Simulation summary

PET-OMat-S (machine-learned potential) run on monoclinic SrMg2Al2 intermetallic (space group Cm) finished: lowest optical phonon at the zone centre (negative if imaginary) = 76.01 cm⁻¹
PET-OMat-S (machine-learned potential) run on tetragonal NbW2Re intermetallic (space group P4mm) finished: lowest optical phonon at the zone centre (negative if imaginary) = 121.1 cm⁻¹
RPBE run on rocksalt indium nitride, +1.5% biaxial strain parallel to (001), zero out-of-plane strain finished: lowest optical phonon at the zone centre (negative if imaginary) = 181.1 cm⁻¹
GFN1-xTB (tight binding) run on tetragonal ordered InP0.25As0.75 (space group I-42m) finished: lowest optical phonon at the zone centre (negative if imaginary) = 18.84 cm⁻¹